Formula & Space group & System & Method & Remark & Substitution energy [eV] \\
\hline
trigonal Al3PAsSb & P3m1 & As-site S (SAs) (site 1 of 2), 1 in 8 & PET-OMAD-S (machine-learned potential) & - & -0.5 \\
rhombohedral CoPdNi2Te6 & R3 & Ni-site Cu (CuNi) (next to 1 Pd and 6 Te), 1 in 6 & r²SCAN & doubtful: it relaxed to a cell whose proportions differ from the given one's by over 8% & 0.5 \\